Q: What does hybrid DFT (HSE06) give for interstitial H near the interface of nitrided SiO2 on the polar faces of 4H-SiC (1.0 Å into the 4H-SiC from interface 1, the Si face, (0001), of 4H-SiC against nitrided SiO2, bonded to 1 C + 1 Si at charge +1, bonded to 2 Si at charge -1) (remark: one site in one model; its depth differs with its charge; this method missed its lab check)?
A: The Et − Ev (+1/-1), 4H-SiC is 1.96 eV, the EC − ε(+1/-1) of 4H-SiC is 1.17 eV, the (+1/-1) charge transition level above the VBM of amorphous SiO2 is 4.51 eV and the conduction band minimum of amorphous SiO2 minus the (+1/-1) charge transition level is 2.96 eV.

Task: estimate the TASK result for an interface-adjacent O vacancy in the Al2O3/4H-SiC(0001) heterostructure (4H-SiC(0001)/a-Al2O3, Si face, interface 1, 3.4 Å into a-Al2O3, site coordinated by 3 Al) (remark: one site in one model; a metastable level in HSE06; includes a wider rearrangement of the stack; not converged with the cell's size; the same calculation in HSE06 missed its lab check).
Answer: Et − Ev (+1/0), 4H-SiC 1.20 eV